amorphous-phase InGaZnO<sub>4</sub>, O atom (bonded to 2 In and 2 Zn; 3.68 Å from the defect) at an O vacancy holding one H (charge +1; as H on metal; the missing O was bonded to 3 In and 1 Zn; nearest metals Zn at 1.8 Å, In at 2.2 Å, In at 2.3 Å, In at 2.5 Å and Zn at 3.0 Å) by HSE06 on r2SCAN geometries (remark: such values missed their lab check; a learned potential made the glass) => ¹⁷O NMR quadrupolar coupling parameter C_Q -3.11 MHz